DFT results

We ran r2SCAN meta-GGA on Sn on Si's site near the interface of SiO2 on Si0.75Ge0.25(001) strained to Si (1.1 Å into the amorphous SiO2 from interface 1, at a site bonded to 4 O) (remark: one site in one model; one charge is only metastable; the same calculation in HSE06 missed its lab check) and found that its transition level above valence band of Si0.75Ge0.25 (0/-1) is 1.50 eV and its transition level above valence band of Si0.75Ge0.25 (0/-2) is 0.92 eV.
When Cu on Si's site near the interface of pseudomorphic Si0.75Ge0.25 on Si(001) (2.0 Å into Si from interface 1, 4-fold Si-coordinated site) is calculated with r2SCAN meta-GGA (remark: one site in one model), the transition level above valence band of Si0.75Ge0.25 (0/-1) is 0.08 eV and the transition level above valence band of Si0.75Ge0.25 (-1/-2) is 0.49 eV.